O interstitial near the amorphous Al2O3/amorphous In3GaZn2O8 interface (2.4 Å into amorphous In3GaZn2O8 from interface 1, bonded to 2 Ga + 1 O at charge +2 and to 2 Ga + 1 Zn at charge -2) was studied in r²SCAN (remark: one site in one model; one charge is only metastable; the glass itself may hold the carrier; the defect moves or rebonds away from this site; not converged with the cell's size; the same calculation in HSE06 missed its lab check), where its ε(+2/+1) − E_VBM, a-In3GaZn2O8 equals -0.36 eV. C_O with added H near the a-HfO2/a-In3GaZn2O8 interface (0.5 angstroms inside the In3GaZn2O8 (amorphous) from interface 1) was studied in HISS (remark: one site in one model; the glass itself may hold the carrier; the passivant doesn't stay bonded at the defect; the defect moves or rebonds away from this site; includes a wider rearrangement of the stack; the same calculation in HSE06 missed its lab check), where its ε(+7/+3) − E_VBM, a-In3GaZn2O8 equals 2.94 eV.